First-principles data

Within r²SCAN shifted to the HSE06 gap, CsPO2N2H4 (P43212) is found to have a direct-transition absorption onset at α = 1 × 10⁴ cm⁻¹ of 7.08 eV, a calculated E_onset − Eg of 0.72 eV, a direct-transition absorption onset at α = 10 × 10⁴ cm⁻¹ of 8.07 eV, a direct optical absorption coefficient α at λ = 589 nm of 0.00 per μm and a maximum theoretical PV efficiency for a 0.5-micrometer-thick absorber (direct absorption only) of 0.0 %.